Crystal, Symmetry, Case, Functional, Remark, Ionization energy [eV], experiment
Y₂Si₂O₇, #62, "(010) facet, outermost layer Y, subsurface 2 O, from the bulk band edges", HSE06, -, 5.3, -
MgGe2O5, P-1, "(110) surface, ending in O over O, O and O, from the bulk band edges", HSE06, -, 8.8, -
cubic GaN, -, "(110) facet, outermost layer GaN, subsurface GaN, from the bulk band edges", HSE06, -, 6.5, GaN (P63mc): ionisation energy = 7.5 eV (p-type; sum of electron affinity and band gap)
In2Te2S, Imm2, "(010) surface, ending in InTe over S, from the bulk band edges", r2SCAN+rVV10, -, 6.0, -
HfZrO4, P-1, "(1-11) surface, ending in O over O and O, from the bulk band edges", HSE06, -, 7.9, -
zircon-type ScAsO4, I41/amd, "(100) surface, ending in O over ScAsO2, from the bulk band edges", r2SCAN, -, 8.4, -
Pr₂O₂Se, #164, "(0001) facet, outermost layer O, subsurface Pr, from the bulk band edges", r2SCAN, 4f levels left out, 4.7, -
walstromite (BaCa₂Si₃O₉), -, "(010) facet, outermost layer O (out of SiO), subsurface BaO, Si (out of SiO) and O, from the bulk band edges", r2SCAN, -, 6.7, -
BaC₄O₄, #140, "(100) facet, outermost layer 2 O, subsurface 2 C, from the bulk band edges", r2SCAN, -, 5.5, -
Cs₂Mn₃Te₄, #72, "(011) facet, outermost layer Mn, subsurface Te, from the bulk band edges", r2SCAN+rVV10, -, 5.4, -
α-ZnP₂O₆, -, "(100) facet, outermost layer 2 O, subsurface P and O, from the bulk band edges", r2SCAN, -, 10.9, -
YWN3, Ama2, "(010) surface, ending in N over W, from the bulk band edges", r2SCAN, -, 5.8, -